Computed values

HSE06 hybrid DFT predicts that IrAu3 (space group Pm-3m) (remark: doubtful: it includes the strain energy of another functional's geometry) has a formation energy per atom of 0.43 eV/atom.

HSE06 hybrid DFT predicts that monoclinic Ba2BiTaO6 has a formation energy per atom of -2.62 eV/atom.

B3LYP gives MgCd3Hg2S6 (space group P3m1) (+1.6% uniaxial strain along [11-20]) a calculated minimum direct band gap of 1.464 eV, an energy difference ΔE with respect to the unstrained lattice of 1.115 meV/atom and an axial stress under uniaxial loading (tensile positive) of 0.842 GPa.

GGA-PBEsol gives W4TaN5 (space group P-6m2) a density of states within about 0.2 eV of the Fermi energy of 0.413 states/eV per atom, a Hill shear modulus of 187.1 GPa, a Young's modulus (Voigt–Reuss–Hill average) of 484.9 GPa, a single-crystal elastic constant C11 of 678.6 GPa, a single-crystal elastic constant C12 of 209.8 GPa and a single-crystal elastic constant C13 of 259.5 GPa.

r2SCAN meta-GGA predicts that In2AlP3 (space group P-3m1) (-3% biaxial strain in the (0001) plane) has an out-of-plane (c-axis) ρλ product of 15.93 10⁻¹⁶ Ω m², an energy difference ΔE with respect to the unstrained lattice of 18.07 meV/atom and an average in-plane normal stress (+ tensile, − compressive) of -5.159 GPa.

GGA-PBEsol gives Ga6N2Sb3As (space group P1) a formation energy per atom of -0.07 eV/atom.

r2SCAN meta-GGA gives CaAgGa2Ge (space group I4mm) a density of states within about 0.2 eV of the Fermi energy of 0.205 states/eV per atom, a direction-averaged Drude plasma frequency of 4.703 eV, a basal-plane Drude plasma energy ħω_p of 5.555 eV, a c-axis Drude plasma frequency of 2.157 eV, a bulk resistivity × MFP, directional mean of 22.15 10⁻¹⁶ Ω m² and an in-plane ρ0 × λ (⊥ c) of 16.06 10⁻¹⁶ Ω m².

r2SCAN meta-GGA predicts that Sc2AgZn (space group P4/mmm) has a lattice parameter along the a axis of 3.379 Å, a lattice parameter c of 6.717 Å, a theoretical density of 5.699 g/cc and a mean NN distance of 2.906 Å.

r2SCAN meta-GGA predicts that trinickel silicide (space group Fm-3m) (remark: without LO-TO splitting) has a highest phonon wavenumber at q = 0 (without LO–TO splitting) of 311 cm-1.

PBEsol+D3(BJ) predicts that Sb4Se4BrCl3 (space group P3m1) (-3.6% uniaxial strain along [1-100]) has a calculated energy band gap of 0.89 eV.

PBEsol+DMFT gives L12 Ni3Sn (space group Pm-3m) a maximum long-time d-shell magnetic moment in the paramagnetic phase of 0.086 μB, a maximum instantaneous local moment of a d shell of 0.985 μB and a m*/m_band of 1.596.

HISS gives SrNiAuCd (space group R3m) a calculated energy band gap of 0.00 eV.